DFT results

We ran PBE0-D3(BJ)//ωB97X-D3(BJ) on the gas-phase dissociation TaCl4(OPh) → TaCl3(OPh) + Cl (remark: not checked against measurements) and found that its bond dissociation energy D_0 is 3.91 eV.

When the reaction SiClI(g) → SiCl(g) + I(g) is calculated with r2SCAN-D4//ωB97X-D3(BJ) (remark: not checked against measurements), the bond dissociation energy D_0 is 2.96 eV.

When vapor-phase InH(NH3) splitting into neutral InH and NH3 fragments is calculated with PBE0-D3(BJ)//ωB97X-D3(BJ) (remark: not checked against measurements), the bond dissociation energy D_0 is 0.39 eV.

We ran B2GP-PLYP-D3(BJ)//ωB97X-D3(BJ) on gas-phase VO homolysis to V and O (remark: not checked against measurements; a ground state's spin is unsure) and found that its bond dissociation energy D_0 is 6.44 eV.

When the reaction NHF(g) → NF(g) + H(g) is calculated with PBE0-D3(BJ)//ωB97X-D3(BJ) (remark: not checked against measurements), the bond dissociation energy D_0 is 3.08 eV.

When the gas-phase dissociation SiHFBr → SiFBr + H is calculated with B2GP-PLYP-D3(BJ)//ωB97X-D3(BJ) (remark: not checked against measurements), the bond dissociation energy D_0 is 1.89 eV.

When the gas-phase dissociation Ru(NMe2)3 → Ru(NMe2)2 + NMe2 is calculated with PBE0-D3(BJ)//ωB97X-D3(BJ) (remark: not checked against measurements), the bond dissociation energy D_0 is 2.98 eV.

We ran PBE0-D3(BJ)//ωB97X-D3(BJ) on the gas-phase dissociation AcOtBu → CH3C(O)OC(CH3)2 + CH3 (parent molecule: tert-butyl acetate) (remark: not checked against measurements) and found that its bond dissociation energy D_0 is 3.54 eV.

When the gas-phase dissociation InMe3 → InMe2 + CH3 is calculated with r2SCAN-D4//ωB97X-D3(BJ) (remark: not checked against measurements), the bond dissociation energy D_0 is 2.42 eV.

When the gas-phase dissociation Mo(NtBu)2(OH)2 → Mo(NtBu)(OH)2 + NtBu is calculated with r2SCAN-D4//ωB97X-D3(BJ) (remark: not checked against measurements; a ground state's spin is unsure), the bond dissociation energy D_0 is 4.75 eV.

We ran CCSD(T)//ωB97X-D3(BJ) on the gas-phase dissociation GeH3(NEtMe) → GeH3 + NEtMe (remark: not checked against measurements) and found that its bond dissociation energy D_0 is 3.06 eV.

We ran r2SCAN-D4//ωB97X-D3(BJ) on the gas-phase dissociation SiCl2(OtBu) → SiCl(OtBu) + Cl (remark: not checked against measurements) and found that its bond dissociation energy D_0 is 3.06 eV.

We ran B2GP-PLYP-D3(BJ)//ωB97X-D3(BJ) on the reaction TeHI(g) → TeH(g) + I(g) (remark: not checked against measurements) and found that its bond dissociation energy D_0 is 1.56 eV.

We ran ωB97M-V//ωB97X-D3(BJ) on the gas-phase dissociation AlMe(OtBu) → Al(OtBu) + CH3 (remark: not checked against measurements) and found that its bond dissociation energy D_0 is 1.24 eV.

When the reaction TiCl2(NH2)(g) → TiCl(NH2)(g) + Cl(g) is calculated with ωB97M-V//ωB97X-D3(BJ) (remark: not checked against measurements), the bond dissociation energy D_0 is 4.78 eV.

When the gas-phase dissociation MeN=CH2 → CH2NCH2 + H (parent molecule: N-methylmethanimine) is calculated with ωB97M-V//ωB97X-D3(BJ) (remark: not checked against measurements), the bond dissociation energy D_0 is 3.72 eV.

We ran r2SCAN-D4//ωB97X-D3(BJ) on the gas-phase dissociation SiF2(OMe) → SiF(OMe) + F (remark: not checked against measurements) and found that its bond dissociation energy D_0 is 4.75 eV.

We ran B2GP-PLYP-D3(BJ)//ωB97X-D3(BJ) on vapor-phase Ni(CO)3(PF3) splitting into neutral Ni(CO)3 and PF3 fragments (remark: not checked against measurements) and found that its bond dissociation energy D_0 is 1.60 eV.

When the gas-phase dissociation BHBr2 → BBr2 + H is calculated with PBE0-D3(BJ)//ωB97X-D3(BJ) (remark: not checked against measurements), the bond dissociation energy D_0 is 4.22 eV.

When the gas-phase dissociation S(OH)(OEt) → S(OH) + OEt is calculated with PBE0-D3(BJ)//ωB97X-D3(BJ) (remark: not checked against measurements; a structure keeps a stray imaginary mode), the bond dissociation energy D_0 is 2.58 eV.

When the gas-phase dissociation TiCl3(StBu) → TiCl2(StBu) + Cl is calculated with ωB97M-V//ωB97X-D3(BJ) (remark: not checked against measurements), the bond dissociation energy D_0 is 3.72 eV.

When the gas-phase dissociation nPrNH2 → CH3CH2CH2NH + H (parent molecule: propylamine) is calculated with ωB97M-V//ωB97X-D3(BJ) (remark: not checked against measurements), the bond dissociation energy D_0 is 4.17 eV.

We ran r2SCAN-D4//ωB97X-D3(BJ) on the gas-phase dissociation Zr(OiPr)2 → Zr(OiPr) + OiPr (remark: not checked against measurements; a ground state's spin is unsure) and found that its bond dissociation energy D_0 is 4.95 eV.

We ran B2GP-PLYP-D3(BJ)//ωB97X-D3(BJ) on the gas-phase dissociation Si(CF3)3 → Si(CF3)2 + CF3 (remark: not checked against measurements) and found that its bond dissociation energy D_0 is 2.27 eV.

When the reaction SrI2(g) → SrI(g) + I(g) is calculated with CCSD(T)//ωB97X-D3(BJ) (remark: not checked against measurements), the bond dissociation energy D_0 is 3.61 eV.

We ran r2SCAN-D4//ωB97X-D3(BJ) on the reaction TiCl2Br(g) → TiCl2(g) + Br(g) (remark: not checked against measurements) and found that its bond dissociation energy D_0 is 4.05 eV.

When the gas-phase dissociation BCl2(OSiMe3) → BCl2 + OSiMe3 is calculated with r2SCAN-D4//ωB97X-D3(BJ) (remark: not checked against measurements), the bond dissociation energy D_0 is 6.14 eV.

We ran B2GP-PLYP-D3(BJ)//ωB97X-D3(BJ) on the gas-phase dissociation AlH2(NHtBu) → AlH(NHtBu) + H (remark: not checked against measurements) and found that its bond dissociation energy D_0 is 3.55 eV.

We ran r2SCAN-D4//ωB97X-D3(BJ) on the gas-phase dissociation GaCl(OiPr) → GaCl + OiPr (remark: not checked against measurements) and found that its bond dissociation energy D_0 is 1.62 eV.

We ran CCSD(T)//ωB97X-D3(BJ) on the gas-phase dissociation ZrMe2 → ZrMe + CH3 (remark: not checked against measurements; a ground state's spin is unsure; spin-contaminated) and found that its bond dissociation energy D_0 is 2.84 eV.

When the gas-phase dissociation InMe2(OAc) → InMe2 + OAc is calculated with PBE0-D3(BJ)//ωB97X-D3(BJ) (remark: not checked against measurements), the bond dissociation energy D_0 is 4.34 eV.

When the reaction OsH3(g) → OsH2(g) + H(g) is calculated with PBE0-D3(BJ)//ωB97X-D3(BJ) (remark: not checked against measurements), the bond dissociation energy D_0 is 2.91 eV.